Ta₂V [I4/mmm, tetragonal] / r2SCAN meta-GGA (remark: without LO-TO splitting) / highest-frequency Γ mode without LO–TO splitting: 219 1/cm
NaScH4 [Cmcm] / PET-MAD-S 1.6+D3(BJ) (machine-learned potential) (remark: doubtful: it relaxed to a cell whose proportions differ from the given one's by over 8%; without LO-TO splitting) / highest-frequency Γ mode without LO–TO splitting: 1562 1/cm
PdAu4Sn [C2/m], +0.75% biaxial strain in the (010) plane / HSE06 hybrid DFT (remark: without LO-TO splitting) / highest-frequency Γ mode without LO–TO splitting: 141 1/cm
Co8N [Fm-3m], +4.5% shear strain between [001] and [110] / SevenNet-0 (machine-learned potential) (remark: without LO-TO splitting) / highest-frequency Γ mode without LO–TO splitting: 487 1/cm